{"formula": "Nb2TiTe6", "sg": "C2/m", "xc": "r2SCAN+D4", "bulk elastic modulus [GPa]": 27}
{"formula": "Ti5Pt", "sg": "Cmmm", "xc": "DFT-r2SCAN", "bulk elastic modulus [GPa]": 135}